Calculated properties

rev-vdW-DF2 gives löllingite (iron diarsenide) a computed smallest direct gap of 0.463 eV. GW (G0W0@PBE) predicts that zinc-blende AlAs [F-43m] (-3% uniaxial strain along [111], other dimensions held) has a computed smallest direct gap of 2.739 eV. Experimentally, unstrained AlAs (zincblende, F-43m) has a smallest direct gap of 3.14 eV (300 K, transmission).